{"compound": "AuAsSe", "space_group": "Cm", "method": "r2SCAN+rVV10", "Au-site V_zz [×10²¹ V/m²]": 31.7, "Au quadrupolar asymmetry parameter η_Q": 0.08, "absolute value of the nuclear quadrupole coupling constant of gold [MHz]": 420, "highest nuclear quadrupole resonance frequency of gold [MHz]": 210}
{"compound": "orthorhombic Ho3Ir2Ge3 (holmium iridium germanide)", "space_group": "#63", "method": "r²SCAN", "Ir-site V_zz [×10²¹ V/m²]": 27.0, "Ir quadrupolar asymmetry parameter η_Q": 0.06, "absolute value of the nuclear quadrupole coupling constant of iridium [MHz]": 533, "highest nuclear quadrupole resonance frequency of iridium [MHz]": 267}
{"compound": "tetragonal Pd2Pt4In2B (palladium platinum indium boride)", "space_group": "#139", "method": "r²SCAN", "Pt-site V_zz [×10²¹ V/m²]": -10.4, "Pt quadrupolar asymmetry parameter η_Q": 0.52}
{"compound": "triclinic AuO(OH)", "space_group": "#2", "method": "r²SCAN", "H-site V_zz [×10²¹ V/m²]": 0.92, "H quadrupolar asymmetry parameter η_Q": 0.21, "absolute value of the nuclear quadrupole coupling constant of hydrogen [MHz]": 0.064, "highest nuclear quadrupole resonance frequency of hydrogen [MHz]": 0.051}
{"compound": "Zn2AuGaTe4", "space_group": "I-42m", "method": "r2SCAN+rVV10", "Au-site V_zz [×10²¹ V/m²]": 1.95, "Au quadrupolar asymmetry parameter η_Q": 0.00, "absolute value of the nuclear quadrupole coupling constant of gold [MHz]": 25.8, "highest nuclear quadrupole resonance frequency of gold [MHz]": 12.9}
{"compound": "tetragonal Rb3Pa2S5Cl2", "space_group": "#139", "method": "r2SCAN+rVV10", "Cl-site V_zz [×10²¹ V/m²]": 3.12, "Cl quadrupolar asymmetry parameter η_Q": 0.00, "absolute value of the nuclear quadrupole coupling constant of chlorine [MHz]": 6.16, "highest nuclear quadrupole resonance frequency of chlorine [MHz]": 3.08}
{"compound": "orthorhombic Ba-La-Pt compound Ba2LaPt", "space_group": "#38", "method": "r2SCAN+rVV10", "La-site V_zz [×10²¹ V/m²]": 14.4, "La quadrupolar asymmetry parameter η_Q": 0.12, "absolute value of the nuclear quadrupole coupling constant of lanthanum [MHz]": 71.7, "highest nuclear quadrupole resonance frequency of lanthanum [MHz]": 15.3, "Pt-site V_zz [×10²¹ V/m²]": -25.5, "Pt quadrupolar asymmetry parameter η_Q": 0.14}
{"compound": "trigonal Ir-Pd-Pt compound IrPdPt", "space_group": "#156", "method": "r²SCAN", "Ir-site V_zz [×10²¹ V/m²]": 3.60, "Ir quadrupolar asymmetry parameter η_Q": 0.00, "absolute value of the nuclear quadrupole coupling constant of iridium [MHz]": 71.0, "highest nuclear quadrupole resonance frequency of iridium [MHz]": 35.5}
{"compound": "Cs3RbAu2Bi2", "space_group": "Pm", "method": "r2SCAN+rVV10", "Au-site V_zz [×10²¹ V/m²]": -46.1, "Au quadrupolar asymmetry parameter η_Q": 0.18}
{"compound": "hexagonal Ti-Ni-Au compound Ti3Ni2Au3", "space_group": "#189", "method": "r²SCAN", "Au-site V_zz [×10²¹ V/m²]": 25.6, "Au quadrupolar asymmetry parameter η_Q": 0.75, "absolute value of the nuclear quadrupole coupling constant of gold [MHz]": 338, "highest nuclear quadrupole resonance frequency of gold [MHz]": 184}
{"compound": "monoclinic La-Pt-Zn compound La2PtZn", "space_group": "#11", "method": "r²SCAN", "Pt-site V_zz [×10²¹ V/m²]": 26.0, "Pt quadrupolar asymmetry parameter η_Q": 0.02}
{"compound": "triclinic Ni-Pd-Pt compound Ni3Pd2Pt", "space_group": "#2", "method": "r²SCAN", "Pt-site V_zz [×10²¹ V/m²]": -2.65, "Pt quadrupolar asymmetry parameter η_Q": 0.46}
{"compound": "monoclinic La6RhAu2C (lanthanum rhodium gold carbide)", "space_group": "#14", "method": "r²SCAN", "Au-site V_zz [×10²¹ V/m²]": -14.5, "Au quadrupolar asymmetry parameter η_Q": 0.80, "absolute value of the nuclear quadrupole coupling constant of gold [MHz]": 192, "highest nuclear quadrupole resonance frequency of gold [MHz]": 106}
{"compound": "tetragonal MgAu2F12 (magnesium gold fluoride)", "space_group": "#115", "method": "r2SCAN+rVV10", "Au-site V_zz [×10²¹ V/m²]": -18.3, "Au quadrupolar asymmetry parameter η_Q": 0.02}
{"compound": "tetragonal BaAuSe2 (barium gold selenide)", "space_group": "#99", "method": "r2SCAN+rVV10", "Au-site V_zz [×10²¹ V/m²]": 18.6, "Au quadrupolar asymmetry parameter η_Q": 0.00}
{"compound": "hexagonal Fr2OsO3 (francium osmium oxide)", "space_group": "#194", "method": "r2SCAN+rVV10", "Os-site V_zz [×10²¹ V/m²]": 7.66, "Os quadrupolar asymmetry parameter η_Q": 0.00, "absolute value of the nuclear quadrupole coupling constant of osmium [MHz]": 159, "highest nuclear quadrupole resonance frequency of osmium [MHz]": 79.7}
{"compound": "tetragonal CuHg2BS4", "space_group": "#82", "method": "r²SCAN", "B-site V_zz [×10²¹ V/m²]": -0.042}
{"compound": "tetragonal SrAu2Si2 (strontium gold silicide)", "space_group": "#139", "method": "r²SCAN", "Au-site V_zz [×10²¹ V/m²]": 4.15, "Au quadrupolar asymmetry parameter η_Q": 0.00}
{"compound": "orthorhombic Pt-Cu-Au compound PtCu4Au", "space_group": "#71", "method": "r²SCAN", "Pt-site V_zz [×10²¹ V/m²]": -16.4, "Pt quadrupolar asymmetry parameter η_Q": 0.13}
{"compound": "Mg2Ir3Si", "space_group": "R-3m", "method": "r²SCAN", "Ir-site V_zz [×10²¹ V/m²]": -29.9, "Ir quadrupolar asymmetry parameter η_Q": 0.03}
{"compound": "monoclinic Rb-Au-Sn compound Rb2Au2Sn", "space_group": "#15", "method": "r²SCAN", "Au-site V_zz [×10²¹ V/m²]": 30.2, "Au quadrupolar asymmetry parameter η_Q": 0.32}
{"compound": "Na2CuHgCl6", "space_group": "P1", "method": "r2SCAN+U+rVV10", "Hg-site V_zz [×10²¹ V/m²]": -39.7, "Hg quadrupolar asymmetry parameter η_Q": 0.07}
{"compound": "tetragonal Ca-Pt-Ga compound Ca2PtGa7", "space_group": "#115", "method": "r²SCAN", "Pt-site V_zz [×10²¹ V/m²]": -12.2, "Pt quadrupolar asymmetry parameter η_Q": 0.00}
{"compound": "rhombohedral Mg2InIrO6 (magnesium indium iridium oxide)", "space_group": "#146", "method": "r²SCAN", "Ir-site V_zz [×10²¹ V/m²]": 26.2, "Ir quadrupolar asymmetry parameter η_Q": 0.14}
{"compound": "MgPtCu2", "space_group": "I-4m2", "method": "r²SCAN", "Pt-site V_zz [×10²¹ V/m²]": 8.57, "Pt quadrupolar asymmetry parameter η_Q": 0.00}
{"compound": "monoclinic Ba-Ir-Ag compound Ba4IrAg3", "space_group": "#6", "method": "r²SCAN", "Ir-site V_zz [×10²¹ V/m²]": 10.0, "Ir quadrupolar asymmetry parameter η_Q": 0.06, "absolute value of the nuclear quadrupole coupling constant of iridium [MHz]": 198, "highest nuclear quadrupole resonance frequency of iridium [MHz]": 98.9}
{"compound": "Sr2LaMg2In2", "space_group": "R-3m", "method": "r²SCAN", "In-site V_zz [×10²¹ V/m²]": 9.34, "In quadrupolar asymmetry parameter η_Q": 0.00, "absolute value of the nuclear quadrupole coupling constant of indium [MHz]": 174, "highest nuclear quadrupole resonance frequency of indium [MHz]": 29.1}
{"compound": "tetragonal Sc-Ti-Ir compound ScTiIr2", "space_group": "#123", "method": "r²SCAN", "Ir-site V_zz [×10²¹ V/m²]": -10.6, "Ir quadrupolar asymmetry parameter η_Q": 0.93, "absolute value of the nuclear quadrupole coupling constant of iridium [MHz]": 209, "highest nuclear quadrupole resonance frequency of iridium [MHz]": 119}
{"compound": "RhPt", "space_group": "C2/m", "method": "r²SCAN", "Pt-site V_zz [×10²¹ V/m²]": 1.13, "Pt quadrupolar asymmetry parameter η_Q": 0.01}
{"compound": "La2Mg4CuAu", "space_group": "Amm2", "method": "r²SCAN", "Au-site V_zz [×10²¹ V/m²]": 32.3, "Au quadrupolar asymmetry parameter η_Q": 0.02}
{"compound": "orthorhombic La3IrO7 (lanthanum iridium oxide)", "space_group": "#63", "method": "r²SCAN", "Ir-site V_zz [×10²¹ V/m²]": -30.0, "Ir quadrupolar asymmetry parameter η_Q": 0.85, "absolute value of the nuclear quadrupole coupling constant of iridium [MHz]": 592, "highest nuclear quadrupole resonance frequency of iridium [MHz]": 330}
{"compound": "CaPtAuGe2", "space_group": "P4/nmm", "method": "r²SCAN", "Pt-site V_zz [×10²¹ V/m²]": -2.36, "Pt quadrupolar asymmetry parameter η_Q": 0.00}